{"compound": "VCrCl6", "system": "isolated sheet, +0.75% biaxial strain in its plane", "method": "PBEsol", "nearest-neighbor distance averaged over all atoms [Å]": 2.333, "separation of the outermost nuclei along the surface normal [Å]": 2.655, "d_min(Cr–first shell) [Å]": 2.330, "longest center-to-vertex distance in the Cr coordination polyhedron [Å]": 2.330}
{"compound": "Pb4Mn4PAs3", "space_group": "Pmm2", "system": "on the lattice of Na4Mn4PAs3", "method": "PBEsol", "nearest-neighbor distance averaged over all atoms [Å]": 2.554, "mean first-shell distance ⟨R⟩ for the Pb site [Å]": 3.212}
{"compound": "LiPd", "space_group": "P-6m2", "system": "+3% biaxial strain in the (10-10) plane, other dimensions held", "method": "PBEsol", "nearest-neighbor distance averaged over all atoms [Å]": 2.662, "d_min(Pd–first shell) [Å]": 2.662, "longest center-to-vertex distance in the Pd coordination polyhedron [Å]": 2.824}
{"compound": "BaMnPbBi", "space_group": "Imm2", "system": "+3.6% uniaxial strain along [001], other dimensions held", "method": "PBE", "nearest-neighbor distance averaged over all atoms [Å]": 3.147, "d_min(Ba–first shell) [Å]": 3.607, "longest center-to-vertex distance in the Ba coordination polyhedron [Å]": 4.175}
{"compound": "NiAs-type MoN", "space_group": "P63/mmc", "system": "+2.25% biaxial strain in the (0001) plane, other dimensions held", "method": "PBEsol", "nearest-neighbor distance averaged over all atoms [Å]": 2.187, "d_min(N–first shell) [Å]": 2.187, "longest center-to-vertex distance in the N coordination polyhedron [Å]": 2.187}
{"compound": "Ti3MoSi8", "space_group": "C222", "system": "+1% biaxial strain in the (001) plane, other dimensions held", "method": "PBEsol", "nearest-neighbor distance averaged over all atoms [Å]": 2.514, "d_min(Si–first shell) [Å]": 2.499, "longest center-to-vertex distance in the Si coordination polyhedron [Å]": 3.209}
{"compound": "RuPd4AlI2", "system": "isolated sheet, +1% biaxial strain in its plane", "method": "PBE", "nearest-neighbor distance averaged over all atoms [Å]": 2.726, "separation of the outermost nuclei along the surface normal [Å]": 7.605, "d_min(Ru–first shell) [Å]": 2.689, "longest center-to-vertex distance in the Ru coordination polyhedron [Å]": 2.832}
{"compound": "NbFeSb", "space_group": "F-43m", "system": "+2.25% shear strain between [001] and [110]", "method": "r2SCAN", "nearest-neighbor distance averaged over all atoms [Å]": 2.537, "d_min(Nb–first shell) [Å]": 2.530, "longest center-to-vertex distance in the Nb coordination polyhedron [Å]": 2.600}
{"compound": "PtPd3Ni2Si3", "space_group": "Amm2", "system": "+2% uniaxial strain along [001], other dimensions held", "method": "PBEsol", "nearest-neighbor distance averaged over all atoms [Å]": 2.369, "d_min(Pt–first shell) [Å]": 2.386, "longest center-to-vertex distance in the Pt coordination polyhedron [Å]": 2.456}
{"compound": "Pb2GeSiO8", "space_group": "Cmm2", "system": "on the lattice of Sn2GeSiO8", "method": "PBEsol", "nearest-neighbor distance averaged over all atoms [Å]": 1.846, "average distance from the Pb site to its 6 nearest neighbors [Å]": 2.093}
{"compound": "ordered Ga0.5Al0.5Sb", "space_group": "R3m", "system": "+1.5% biaxial strain in the (0001) plane, other dimensions held", "method": "PBE", "nearest-neighbor distance averaged over all atoms [Å]": 2.712, "d_min(Ga–first shell) [Å]": 2.710, "longest center-to-vertex distance in the Ga coordination polyhedron [Å]": 2.726}
{"compound": "Ti2TaRh6Pt3", "space_group": "Pmm2", "system": "on the lattice of Ti2TaCo6Pt3", "method": "LDA", "nearest-neighbor distance averaged over all atoms [Å]": 2.549, "average distance from the Rh site to its 12 nearest neighbors [Å]": 2.575}
{"compound": "TlIn2P3", "space_group": "P3m1", "system": "+4.5% uniaxial strain along [1-100], other dimensions held", "method": "PBEsol", "nearest-neighbor distance averaged over all atoms [Å]": 2.580, "d_min(P–first shell) [Å]": 2.564, "longest center-to-vertex distance in the P coordination polyhedron [Å]": 2.642}
{"compound": "wurtzite MgTe", "space_group": "P63mc", "system": "-3.6% biaxial strain in the (0001) plane, other dimensions held", "method": "PBEsol", "nearest-neighbor distance averaged over all atoms [Å]": 2.719, "d_min(Mg–first shell) [Å]": 2.719, "longest center-to-vertex distance in the Mg coordination polyhedron [Å]": 2.733}
{"compound": "MgZr4O8", "space_group": "R-3m", "system": "on the lattice of MgTi4O8", "method": "PBEsol", "nearest-neighbor distance averaged over all atoms [Å]": 2.046, "average distance from the Zr site to its 6 nearest neighbors [Å]": 2.086}
{"compound": "Zn3WN4", "space_group": "Pmn21", "system": "-3.6% biaxial strain in the (100) plane, other dimensions held", "method": "PBEsol", "nearest-neighbor distance averaged over all atoms [Å]": 1.896, "d_min(W–first shell) [Å]": 1.847, "longest center-to-vertex distance in the W coordination polyhedron [Å]": 1.867}
{"compound": "VSi4C5", "space_group": "Imm2", "system": "on the lattice of NbSi4C5", "method": "PBEsol", "nearest-neighbor distance averaged over all atoms [Å]": 1.913, "average distance from the V site to its 4 nearest neighbors [Å]": 1.989}
{"compound": "FePb2TaO6", "space_group": "Fm-3m", "system": "on the lattice of ScPb2TaO6", "method": "PBEsol", "nearest-neighbor distance averaged over all atoms [Å]": 2.182, "average distance from the Fe site to its 6 nearest neighbors [Å]": 2.050}
{"compound": "tetragonal strontium magnesium tungstate", "system": "-3% biaxial strain in the (001) plane, other dimensions held", "method": "PBE", "nearest-neighbor distance averaged over all atoms [Å]": 2.059, "d_min(O–first shell) [Å]": 1.914, "longest center-to-vertex distance in the O coordination polyhedron [Å]": 2.084}
{"compound": "Zr2S2SeTe", "system": "isolated sheet, +3% biaxial strain in its plane", "method": "PBE", "nearest-neighbor distance averaged over all atoms [Å]": 2.668, "separation of the outermost nuclei along the surface normal [Å]": 3.183, "d_min(Zr–first shell) [Å]": 2.573, "longest center-to-vertex distance in the Zr coordination polyhedron [Å]": 2.957}
{"compound": "Sc2BiSbSe4Te2", "system": "isolated sheet, -1% biaxial strain in its plane", "method": "PBEsol", "nearest-neighbor distance averaged over all atoms [Å]": 2.785, "separation of the outermost nuclei along the surface normal [Å]": 6.762, "d_min(Se–first shell) [Å]": 2.616, "longest center-to-vertex distance in the Se coordination polyhedron [Å]": 3.039}
{"compound": "HfZr3O8", "space_group": "Amm2", "system": "+3% biaxial strain in the (010) plane, other dimensions held", "method": "PBEsol", "nearest-neighbor distance averaged over all atoms [Å]": 2.068, "d_min(Zr–first shell) [Å]": 2.059, "longest center-to-vertex distance in the Zr coordination polyhedron [Å]": 2.097}
{"compound": "GeSe (germanium selenide)", "system": "isolated sheet, -1% biaxial strain in its plane", "method": "PBEsol", "nearest-neighbor distance averaged over all atoms [Å]": 2.507, "separation of the outermost nuclei along the surface normal [Å]": 2.668, "d_min(Se–first shell) [Å]": 2.507, "longest center-to-vertex distance in the Se coordination polyhedron [Å]": 2.939}
{"compound": "alpha-silicon nitride", "system": "+1.8% shear strain between [0001] and [1-100]", "method": "PBEsol", "nearest-neighbor distance averaged over all atoms [Å]": 1.737, "d_min(N–first shell) [Å]": 1.727, "longest center-to-vertex distance in the N coordination polyhedron [Å]": 1.762}